GGA-PBE predicts that a (010) slab of copper zinc sulfide CuZnS$_2$ (Pmc2$_1$) (19.5 Å thin film) has a work function of 5.66 eV.
GGA-PBE predicts that neutral interstitial C in IrAl intermetallic (P3m1) (biaxial ε$_∥$ = -3% on (0001), 32 atoms/cell) has a density of states within about 0.4 eV of the Fermi level of 0.464 states/eV per atom.
r²SCAN predicts that substitutional In on the Cd site (site 2 of 2) in ordered Mg$_{0.5}$Cd$_{0.5}$Se$_{0.25}$Te$_{0.75}$ (Cm) (25% In substitution) has a lattice constant a of 16.71 Å, a lattice constant b of 4.522 Å, a lattice constant c of 7.934 Å, a mean distance from the doped site to its 4 nearest neighbours of 2.916 Å and a change in volume per atom of 2.020 %.
GGA-PBEsol gives a (11-20) slab of Hf$_2$Zr$_2$C$_3$N (R-3m) (6.5 Å thin film) a mean distance to the nearest neighbour of 2.136 Å, a distance between the film's outermost nuclei of 4.738 Å and a shortest distance between two atoms of 2.100 Å.
GGA-PBE predicts that a (100) slab of yttrium lutetium vanadium oxide YLuV$_2$O$_8$ (I-4m2) (3.6 Å thin film) has a surface energy of 0.60 J/m².
r²SCAN predicts that ordered In$_{0.75}$Al$_{0.125}$Ga$_{0.125}$N (Cm) has an electron effective mass of 0.08 electron masses.
r²SCAN gives ordered Sn$_{0.25}$Ge$_{0.5}$Si$_{1.25}$C (Pm) a density of 4.434 g/cm³, a mean distance to the nearest neighbour of 1.952 Å, a lattice constant a of 5.007 Å, a lattice constant b of 2.974 Å, a lattice constant c of 11.38 Å and a β of the conventional cell of 92.01 °.
vdW-DF-cx predicts that a sheet of VSe2 (P-3m1) (1 layer) (remark: not the ground state; doubtful: it includes the strain energy of another functional's geometry) has a formation energy of -0.64 eV per atom.
GGA-PBEsol gives TiWAl$_6$ intermetallic (C2/m) a density of states within about 0.4 eV of the Fermi level of 0.301 states/eV per atom.
GGA-PBEsol gives a neutral Ti-on-Nb antisite defect in TiNbRu$_2$ intermetallic (Fm-3m) (relative to the pure elements, supercell of 32 atoms) a formation energy of -1.27 eV.
HSE predicts that the (001) surface of NiNbO4 (P2/c) (5.0 Å film) has a largest spin moment on one atom of 0.870 μB.
LDA predicts that a (11-20) slab of ordered Sn$_{0.5}$Si$_{0.5}$C (R3m) (8.3 Å thin film) (remark: doubtful: the gap is so narrow that the bands may be crossed or inverted) has a theoretical smallest direct gap of 0.313 eV.
HSE predicts that a sheet of WMoSe2Te2 (Pm) (2 layers) has a theoretical smallest direct gap of 1.626 eV.
GGA-PBEsol predicts that Mn substituting for Cd in Cd2SSe (P-4m2) (6.25% Mn) has a lattice constant a of 4.199 Å, a lattice constant c of 5.939 Å, a mean distance from the doped site to its 4 nearest neighbours of 2.441 Å and a change in volume per atom of -1.102 %.
GGA-PBE predicts that a thin (100)-oriented layer of lanthanum scandium telluride LaScTe (thickness ≈ 9 Å, indices referred to the ordered cell, W substituted for the outermost Sc) has a work function of 2.73 eV.
GGA-PBEsol gives a (11-20) slab of L11 PtAg (6.9 Å thin film) a work function of 4.56 eV.